At the r²SCAN level, Ba4Y2Fe2O11 [Pmc21] shows a B_0 of 102 GPa. At the HSE06 level, PbAgF6 [P-1] shows a calculated energy gap of 2.45 eV. According to r²SCAN, bcc vanadium has a magnetic moment per atom of 0.00 μB/atom. According to r²SCAN, L21 MnNi2Ge has a magnetic moment per atom of 1.08 μB/atom. At the r2SCAN+rVV10 level, Ba5Sb2O2 [P4/mmm] shows a density ρ of 5.36 g cm⁻³, a formation energy with respect to competing phases of 42 meV per atom and an atomization energy per atom of 4.49 eV atom⁻¹. According to r²SCAN, Ca4AsBr5 [Cmmm] has an E_form of -2.11 eV atom⁻¹. According to HSE06, iron(III) antimonate [Cmmm] has a magnetic moment per atom of 0.00 μB/atom. According to r2SCAN+rVV10, a (110) slab of BaAs2P [C2/m] has an ionisation energy of 3.39 eV. According to r²SCAN, the (107) surface of Fe4Ni5 [I4/mmm] has an electron work function of 4.76 eV. According to r²SCAN, GaNi2Y [P6_3/mmc] has a shear modulus G of 46 GPa and a Young's modulus E of 120 GPa. According to r²SCAN, orthorhombic perovskite gadolinium orthogallate has a shear modulus G of 91 GPa and a Young's modulus E of 235 GPa. According to r2SCAN+rVV10, ZnCu2GeTeS3 [P1] has a mean atomic volume of 20.2 Å3/atom. According to r²SCAN, Ga2CuSc3 [P-3m1] has a density ρ of 5.15 g cm⁻³, a formation energy with respect to competing phases of 32 meV per atom, an atomization energy per atom of 4.15 eV atom⁻¹ and a total density of states (TDOS) at E_F of 0.56 per eV per atom. According to r²SCAN, Zr3Cu3C [Fd-3m] has a magnetic moment per atom of 0.00 μB/atom. According to HSE06, BeB2C2 [Pmmn] has a calculated energy gap of 1.08 eV. According to r2SCANh, BaPd3P2 [C2/m] has a density ρ of 7.82 g cm⁻³ and a formation energy with respect to competing phases of 61 meV per atom. At the r²SCAN level, a (0001) slab of Co3Si [P6_3/mmc] shows a surface energy σ of 1.72 J m-2. According to r²SCAN, Ca2MoO5 [C2] has a shear modulus G of 31 GPa and a Young's modulus E of 82 GPa. According to r²SCAN, AlZnLa [C2/m] has an E_form of -0.48 eV atom⁻¹. At the r²SCAN level, gallia [Cc] shows a B_0 of 57 GPa. When Ga2O3 (β, C2/m) is measured, the bulk modulus is 185 GPa (single crystal). According to diffusion Monte Carlo on cohesion (with LDA's fixed nodes), anti-Ruddlesden–Popper Ca4As2O [I4/mmm] has a DMC atomization energy per atom of 4.15 eV atom⁻¹. According to r²SCAN, a (110) slab of ZnK2SiTe4 [I-42m] has a surface energy σ of 0.20 J m-2. At the GGA-PBEsol level, InRuLa3 [P6_3/mmc] shows an E_form of -0.39 eV atom⁻¹. At the derived from the RPA on formation and cohesion (on r2SCAN's orbitals) level, Zr3Zn [Pm-3m] shows a RPA formation energy of the compound per Zn atom of -0.42 eV. At the r²SCAN level, Co2NbB4 [Immm] shows a shear modulus G of 210 GPa and a Young's modulus E of 512 GPa. At the r2SCAN with spin-orbit coupling in second variation level, Ni2Mn [Cmmm] shows a μ_orb of the most magnetic atom (r2SCAN) of 0.008 Bohr magnetons. At the r2SCAN+U level, α-lithium hexafluorovanadate(III) shows a B_0 of 61 GPa. At the r2SCAN+U level, a (110) slab of NFO [P4_122] shows an ionisation energy of 5.54 eV. According to r²SCAN, a (114) slab of BeMgTe2 [I-42d] has a surface energy σ of 0.53 J m-2. According to r2SCAN+rVV10, GaAlSb2 [P-4m2] has a density ρ of 4.90 g cm⁻³, a formation energy with respect to competing phases of 4 meV per atom and an atomization energy per atom of 3.31 eV atom⁻¹. According to r²SCAN, Ta2TeS2 [P2_1/m] has a B_0 of 76 GPa. According to HSE06, monoclinic YLiO2 has a calculated direct band gap of 5.80 eV.